Calculations on a 6-atom Rh cluster on monolayer MoTe2 (lowest heaped or upright form) with r2SCAN+rVV10 yield a r_min(Rh-Rh) within the cluster of 2.42 angstrom, a min. distance to a surface tellurium atom of 2.46 angstrom, a sum of the Bader charges of the cluster atoms of -0.78 e, a net spin magnetisation of the cluster by Hirshfeld partitioning of 4.0 μB and an E_adh (vs. isolated cluster at its as-adsorbed geometry, positive if bound) of 8.15 eV. Calculations on an isolated pair of neutral Rh and Os atoms (lowest electronic state found, head-on collision, by centre-of-mass energy) with scalar-relativistic PBE0 (remark: not checked against measurements) yield a closest-approach distance at 300 eV of 0.955 angstrom, a closest-approach distance at 1000 eV of 0.728 angstrom and a closest-approach distance at 3000 eV of 0.536 angstrom.